Q: What does r²SCAN+rVV10 give for PtCoO<sub>2</sub>(01-12) with a LaS(100) overlayer?
A: The W<sub>sep</sub> is 2.17 J m⁻², the shortest interatomic distance across the interface is 2.27 Å and the work function difference (LaS minus PtCoO<sub>2</sub>) is -3.04 eV.

Q: What does r²SCAN+rVV10 with HSE06 band edges give for the MgS(100)/BaZnF<sub>4</sub>(110) heterojunction?
A: The valence band offset ΔE<sub>v</sub> (positive if lower in BaZnF<sub>4</sub>) is 3.55 eV and the conduction band offset ΔE<sub>c</sub> (positive if lower in BaZnF<sub>4</sub>) is 0.221 eV.